First-principles data

[DFT (PBEsol)] ordered In₀.₁₂₅Ga₀.₆₂₅Al₀.₂₅P₀.₂₅As₀.₇₅ [Fmm2], (001)-plane biaxial strain: -1.5%: mean atomic volume = 22.3 Å³ per atom
[DFT (r2SCAN)] ordered W₀.₂₅Mo₀.₇₅O₂ [Immm]: formation energy from the elements = -2.10 eV atom⁻¹
[MACE-MPA-0+D3(BJ) (machine-learned potential)] Al₆N₂P₃As [P3m1], at 4 GPa: mean atomic volume = 16.4 Å³ per atom
[DFT (PBEsol)] rock salt cadmium sulfide, (111)-plane biaxial strain: +2.4% (remark: doubtful: the gap is so narrow that the bands may be crossed or inverted): theoretical band-gap energy = 0.03 eV [measured: unstrained CdS (greenockite, P63mc): band gap = 2.4 eV]
[DFT (PBEsol)] Cr5Ir [P4/mmm] (remark: doubtful: the average over energy may be far from the value at the Fermi level itself, and can even change the other way): density of states within about 0.2 eV of the Fermi energy = 1.016 states/eV per atom
[PET-OMat-S (machine-learned potential)] Cu₂AuSn [P4/mmm]: formation energy from the elements = -0.01 eV atom⁻¹
[DFT (PBEsol)] CdPb3SSe3 [Amm2], Pm order: total-energy difference E − E(ordered Amm2) = -8.647 meV/atom
[PET-OMAD-S (machine-learned potential)] Ti₃Ga₄ [Immm], uniaxially strained by +2% along [100]: E_strain = 1.953 meV/atom, axial stress under uniaxial loading (tensile positive) = 1.996 GPa